HSE06 gives H_i point defect near the interface of a-HfO₂ on a-InGaZn₄O₇ (d = 4.7 Å from interface 1 into a-HfO₂, bonding: 1 O (q = +1), 3 Hf (q = -1)) (remark: one site in one model; a metastable level; this method missed its lab check) a thermodynamic charge-state transition energy (0/-1) measured from the valence band top of amorphous InGaZn₄O₇ of 1.25 eV, an E_CBM(a-InGaZn₄O₇) − ε(0/-1) of 1.23 eV, a thermodynamic charge-state transition energy (0/-1) measured from the valence band top of amorphous HfO₂ of 1.09 eV and an E_CBM(a-HfO₂) − ε(0/-1) of 4.47 eV.

HISS predicts that substitutional Sn on an Zn site with added H near the amorphous Al₂O₃/amorphous InGaZn₄O₇ interface (within non-crystalline InGaZn₄O₇, 2.3 Å from interface no. 1) (remark: one site in one model; a metastable level in HSE06; the glass itself may hold the carrier; the same calculation in HSE06 missed its lab check) has a thermodynamic charge-state transition energy (+2/+1) measured from the valence band top of amorphous InGaZn₄O₇ of 2.67 eV.